Computed values

TiIn<sub>3</sub> (1 0 0) (I4/mmm, #139) (slab thickness = 8.3 Å) was studied in HISS (remark: doubtful: it includes the strain energy of another functional's geometry), where its surface energy per unit area equals 1.15 J m⁻².
Sr<sub>2</sub>TiO<sub>3</sub>F<sub>2</sub> (1 0 0) (P4/nmm, #129) (slab thickness = 3.8 Å) was studied in BEEF-vdW (remark: doubtful: it includes the strain energy of another functional's geometry), where its surface energy per unit area equals 0.49 J m⁻².
Within rVV10, Ti<sub>2</sub>ZnN (0 0 1) (Cmcm, #63) (slab thickness = 4.1 Å) (remark: doubtful: it includes the strain energy of another functional's geometry) is found to have a surface energy per unit area of 1.74 J m⁻².
UCuBi<sub>2</sub> (1 0 0) (P4/nmm, #129) (slab thickness = 4.5 Å) was studied in PBEsol (remark: not the ground state), where its surface energy per unit area equals 0.77 J m⁻².
Within HSE06, CsCdBiBr<sub>6</sub> (11-20) (P312, #149) (slab thickness = 10.9 Å) is found to have a surface energy per unit area of 0.12 J m⁻².
K<sub>2</sub>SrCd<sub>2</sub>O<sub>4</sub> (0 1 0) (C2/m, #12) (slab thickness = 5.6 Å) was studied in HSE06, where its surface energy per unit area equals 0.61 J m⁻².
Within r2SCAN+rVV10, Mg<sub>2</sub>CuAl (1 1 0) (P4mm, #99) (slab thickness = 8.5 Å) (remark: doubtful: it includes the strain energy of another functional's geometry) is found to have a surface energy per unit area of 1.03 J m⁻².
Within SevenNet-0 (machine-learned potential), YTlSSe (11-20) (P6<sub>3</sub>mc, #186) (slab thickness = 10.1 Å) is found to have a surface energy per unit area of 0.52 J m⁻².
Within LDA, SrMg<sub>2</sub>Ir<sub>2</sub> (1 0 0) (I4/mmm, #139) (slab thickness = 13.1 Å) (remark: doubtful: it includes the strain energy of another functional's geometry) is found to have a surface energy per unit area of 1.35 J m⁻².
InBiTe<sub>2</sub> (11-20) (R3m, #160) (slab thickness = 11.0 Å) was studied in PBEsol, where its surface energy per unit area equals 0.34 J m⁻².
ScZrRh<sub>2</sub> (1 1 0) (Fm-3m, #225) (slab thickness = 4.6 Å) was studied in HSE06 (remark: doubtful: it includes the strain energy of another functional's geometry), where its surface energy per unit area equals 1.51 J m⁻².
Within r2SCAN, MgHgBeS<sub>3</sub> (11-20) (P3m1, #156) (slab thickness = 3.9 Å) is found to have a surface energy per unit area of 0.24 J m⁻².
Within SOGGA, Fe<sub>5</sub>Sn (10-10) (P-3m1, #164) (slab thickness = 14.2 Å) (remark: doubtful: it includes the strain energy of another functional's geometry) is found to have a surface energy per unit area of 2.41 J m⁻².
Within HSE06, GdP (1 1 0) (Fm-3m, #225) (slab thickness = 10.0 Å) (remark: doubtful: it includes the strain energy of another functional's geometry) is found to have a surface energy per unit area of 1.55 J m⁻².
Within HSE06, the (110) surface of Ti3IrO (Cmcm) (5.7 Å film) (remark: doubtful: it includes the strain energy of another functional's geometry) is found to have a surface energy per unit area of 2.00 J m⁻².
ZrPS (1 0 0) (P4/nmm, #129) (slab thickness = 7.1 Å) was studied in r2SCAN, where its surface energy per unit area equals 1.01 J m⁻².
The (110) surface of TaNbW2 (Fm-3m) (6.8 Å film) was studied in HSE06 (remark: doubtful: it includes the strain energy of another functional's geometry), where its surface energy per unit area equals 3.23 J m⁻².
Within r2SCAN, Au<sub>2</sub>AgZn (1 1 0) (P4/mmm, #123) (slab thickness = 8.3 Å) is found to have a surface energy per unit area of 0.98 J m⁻².
Ta<sub>3</sub>W (0001) (R-3m, #166) (slab thickness = 3.8 Å) was studied in r2SCAN, where its surface energy per unit area equals 3.06 J m⁻².
Within PBEsol, YZr<sub>3</sub>C<sub>2</sub>S<sub>2</sub> (11-20) (P3m1, #156) (slab thickness = 6.9 Å) is found to have a surface energy per unit area of 2.18 J m⁻².
TaMoB (0 0 1) (Cmcm, #63) (slab thickness = 7.9 Å) was studied in HSE06 (remark: doubtful: it includes the strain energy of another functional's geometry), where its surface energy per unit area equals 3.90 J m⁻².
Ba<sub>2</sub>As (1 1 0) (Fm-3m, #225) (slab thickness = 13.6 Å) was studied in HSE06 (remark: doubtful: it includes the strain energy of another functional's geometry), where its surface energy per unit area equals 0.45 J m⁻².
Within r2SCAN, the (010) surface of Mn2TiS4 (C2/m) (4.9 Å film) (remark: doubtful) is found to have a surface energy per unit area of 0.65 J m⁻².
The (10-10) surface of Zr3RuRh2 (P-3m1) (8.0 Å film) was studied in r2SCAN, where its surface energy per unit area equals 1.79 J m⁻².